Nb4Zr4Si8Sb4Se3S (P4mm)
functional: DFT (r2SCAN)
net magnetization: 0.00 μB/atom

galena (PbS) (Fm-3m)
functional: the study of doping limits (r²SCAN+rVV10, against HSE06's band edges)
lowest Fermi level attainable by p-type doping, referenced to the VBM: -0.63 eV
n-type dopability limit below the conduction-band minimum (CBM): -0.24 eV

(111) Al2Co4Be2O11 surface (C2/c), spin-paired calculation
functional: DFT-PBEsol
surface formation energy: 1.82 J/m^2

Rh2TmGe2 (I4/mmm)
functional: DFT (r2SCAN)
volumetric mass density: 10.12 g cm⁻³
energy relative to competing phases: 10 meV atom⁻¹
N(EF): 0.46 per eV per atom

chalcopyrite CuBSe2
functional: r²SCANh
formation energy from the elements: -0.23 eV atom⁻¹

PaVO5 (Pnma)
functional: hybrid DFT (HSE06)
theoretical direct band gap: 4.45 eV
theoretical Eg (with SOC): 4.22 eV

RbHf4N5 (R-3m)
functional: hybrid DFT (HSE06)
theoretical E_gap: 0.00 eV

Ba3PS (P3m1)
functional: r²SCAN+rVV10
remark: the magnetic order is undecided
net magnetization: 0.19 μB/atom

MgSrB2O5 (P21/c)
functional: DFT (r2SCAN)
net magnetization: 0.00 μB/atom

NiZr3 (I-42m)
functional: DFT (r2SCAN)
remark: the magnetic order is undecided
net magnetization: 0.04 μB/atom

LiHF2 (R-3m)
functional: DFT (r2SCAN)
net magnetization: 0.00 μB/atom

MgHfB2O6 (R-3)
functional: DFT (r2SCAN)
volumetric mass density: 5.43 g cm⁻³
energy relative to competing phases: 5 meV atom⁻¹
E_coh: 6.82 eV atom⁻¹

(133) InLa4RbTe4 surface (C2/m)
functional: r²SCAN+rVV10
surface formation energy: 0.54 J/m^2

ZrSr2Ge4O12 (P4/nbm)
functional: DFT (r2SCAN)
theoretical E_gap: 3.75 eV

AlCo3Si4 (R-3m)
functional: DFT (r2SCAN)
volumetric mass density: 5.36 g cm⁻³
energy relative to competing phases: 36 meV atom⁻¹
E_coh: 4.97 eV atom⁻¹
N(EF): 0.34 per eV per atom

Zr4ThCeN8 (Amm2)
functional: DFT (r2SCAN)
volumetric mass density: 7.52 g cm⁻³
energy relative to competing phases: 0 meV atom⁻¹
E_coh: 6.87 eV atom⁻¹
N(EF): 0.01 per eV per atom

Ru3ErSi2 (Imma)
functional: DFT (r2SCAN)
formation energy from the elements: -0.71 eV atom⁻¹

antifluorite Rb2Se, As_Se
functional: DFT (r2SCAN)
acceptor-related photoluminescence bandwidth (room temperature): 0.34 eV
defect Huang-Rhys factor S: 29.2

ZnBaSi (P63/mmc)
functional: DFT (r2SCAN)
volumetric mass density: 4.75 g cm⁻³
energy relative to competing phases: -31 meV atom⁻¹
E_coh: 3.19 eV atom⁻¹
N(EF): 0.20 per eV per atom

GaInN2 (Pmc21)
functional: DFT (r2SCAN)
modulus of rigidity (G): 78 GPa
elastic modulus: 202 GPa

(101) MoN surface (Pnma), slab: large
functional: DFT (r2SCAN)
DFT-r2SCAN CO adsorption energy: -2.64 eV

NiSc2Si (Fm-3m)
functional: r²SCAN+rVV10
volumetric mass density: 4.45 g cm⁻³
energy relative to competing phases: 173 meV atom⁻¹
E_coh: 5.11 eV atom⁻¹
N(EF): 0.45 per eV per atom

La3SiN (Pm-3m), (210) surface
functional: DFT (r2SCAN)
surface formation energy: 0.91 J/m^2

Ga2Ru3Sb5 (I-43m)
functional: r²SCAN+rVV10
volumetric mass density: 9.06 g cm⁻³
energy relative to competing phases: 65 meV atom⁻¹
E_coh: 4.27 eV atom⁻¹